[r2SCAN+rVV10] SrLa2MgN (space group P4/mmm): free-carrier plasma energy without interband screening = 3.07 eV, unscreened plasma energy (minimum over polarisation directions) = 3.01 eV, position of the lowest plasmon resonance = 10.39 eV, plasmonic FOM (−Re ε/Im ε) at 633 nm = 0.06, solar-weighted absorptance of an optically thick sample = 48 %, daylight transmission at 10 nm thickness = 37 %
[r2SCAN+rVV10] GaTl₃Na₂I₆ (space group #12): principal EFG component Vzz at the Na site = 0.08 ×10²¹ V/m², sodium electric field gradient (EFG) asymmetry parameter = 0.45, magnitude of CQ(Na) = 0.201 MHz, frequency of the uppermost Na NQR line = 0.104 MHz, principal EFG component Vzz at the Ga site = 0.45 ×10²¹ V/m², gallium electric field gradient (EFG) asymmetry parameter = 0.15
[r2SCAN meta-GGA] CdHgLiF₆ (space group #149): magnetic moment = 0.11 μB per atom
[r2SCAN+U+rVV10] CuK₂Br₄ (space group #123): principal EFG component Vzz at the K site = 0.32 ×10²¹ V/m², potassium electric field gradient (EFG) asymmetry parameter = 0.66, magnitude of CQ(K) = 0.460 MHz, frequency of the uppermost K NQR line = 0.246 MHz, principal EFG component Vzz at the Cu site = -4.91 ×10²¹ V/m², copper electric field gradient (EFG) asymmetry parameter = 0.00